DFT results

PdNi₂AgSn₂ in Cmmm, no. 65, (100) plane strained biaxially by +2.4%, remaining dimensions unchanged; HSE (remark: without LO-TO splitting); top optical phonon: 214 cm-1
Ti4NiGaC2 in P-6m2; HSE (remark: without LO-TO splitting); top optical phonon: 639 cm-1
Nb₂Hf₂GeSi in P4mm, no. 99, keeping the Nb₂Ti₂GeSi lattice; GGA-PBEsol (remark: without LO-TO splitting); top optical phonon: 427 cm-1
CuPdP in F4̄3m, no. 216; MACE-MPA-0 (machine-learned potential) (remark: without LO-TO splitting); top optical phonon: 220 cm-1